DFT results

Calculations on AsGa with r²SCAN yield a length of lattice vector a of 5.669 angstrom. When it is measured, a = 5.653 Å (zincblende, table headed low temperature).
With r2SCAN+D3(BJ), we obtain for Sb_Se (site 1 of 3) in SSe3W2 (space group Pmm2, No. 25) (1-in-12 replacement) a length of lattice vector a of 3.268 angstrom, a unit-cell edge length b of 13.12 angstrom, a c of 5.652 angstrom, a mean distance between the dopant and its 3 nearest neighbours of 2.759 angstrom and a relative change in volume per atom of 1.472 %.
With r²SCAN, we obtain for Cd_Ag in chalcopyrite AgInTe2 (1-in-8 replacement) a length of lattice vector a of 6.540 angstrom, a c of 12.95 angstrom, a mean distance between the dopant and its 4 nearest neighbours of 2.858 angstrom and a relative change in volume per atom of 1.625 %.
Calculations on a (100) film of TiNiSi2 (about 11 Å thick (on the ordered crystal's own axes)) with GGA-PBEsol yield a length of lattice vector a of 3.564 angstrom, a unit-cell edge length b of 8.192 angstrom, a mean nearest-neighbor separation of 2.396 angstrom and a vertical distance between the top and bottom atoms of 9.156 angstrom.
Calculations on Cr3GaTiSe8 (space group R3m) with r²SCAN yield a length of lattice vector a of 7.410 angstrom and a c of 17.92 angstrom.
Calculations on BaOsCoO6 (space group P312) with r²SCAN yield a length of lattice vector a of 5.085 angstrom, a c of 5.646 angstrom, a ρ of 6.339 g/cm³, a mean nearest-neighbor separation of 1.966 angstrom and a shortest nearest-neighbor distance of 1.875 angstrom.
With r²SCAN, we obtain for Cd_Al (next to 6 Al, 3 Co, 4 Rh and 1 Ru) in Al5Co2Rh2Ru (space group Cm, No. 8) (1-in-15 replacement) a length of lattice vector a of 12.47 angstrom, a unit-cell edge length b of 4.150 angstrom, a c of 5.098 angstrom, a mean distance between the dopant and its 14 nearest neighbours of 2.761 angstrom and a relative change in volume per atom of 1.806 %.
With GGA-PBEsol, we obtain for Mn_Ni in FeNi (space group P6_3/mmc, No. 194) (1-in-18 replacement) a length of lattice vector a of 2.472 angstrom, a c of 8.127 angstrom, a mean distance between the dopant and its 12 nearest neighbours of 2.490 angstrom and a relative change in volume per atom of -0.070 %.